Computed values

compound  symmetry  measured  functional  remark  formation energy [eV per atom]
Sr2O5I  C2  -  vdW-DF-cx  doubtful: it includes the strain energy of another functional's geometry  -1.8
ZrAu2Ga  Fm-3m  -  PBEsol+SOC  -  -0.5
AuAgCuIn  P3m1  -  SevenNet-0 (machine-learned potential)  -  0.1
NiTi  Pnma  NiTi (phase not stated): formation enthalpy -67.8 kJ/mol (298 K)  HSE06  doubtful: it includes the strain energy of another functional's geometry  -0.4
Au6AgIn3  P21/m  -  PBEsol  -  -0.1
TlHfS2Cl  P21/m  -  MS1  doubtful: it includes the strain energy of another functional's geometry  -1.4
Li2RaGeSe4  I-42m  -  MS0  doubtful: it includes the strain energy of another functional's geometry  -1.2
ordered Hf2Ge0.5Si0.5  P4/mcc  -  LDA  doubtful: it includes the strain energy of another functional's geometry  -0.7
CrPd2Au6  C2/m  -  r²SCAN  not the ground state  -0.1
YCuAl  P-62m  -  mBEEF  doubtful: it includes the strain energy of another functional's geometry  -0.5
La2PtN2  I4/mmm  -  MACE-MPA-0 (machine-learned potential)  -  -1.3
CsLiMgS2  I-4m2  -  PBEsol  -  -1.4